Computed values

HSE06 predicts that a (100) film of FeIr2Pt (about 8 Å thick) has a density of states within about 0.2 eV of the Fermi level of 0.480 states/eV per atom, a spin polarisation near the Fermi level of 2.35 % and a largest spin moment on one atom of 3.630 μB.
r²SCAN+SOC predicts that Sc₃Zr (space group #123) has a density of states within about 0.2 eV of the Fermi level of 1.477 states/eV per atom and a mean Fermi velocity of 2.294 10⁵ m/s.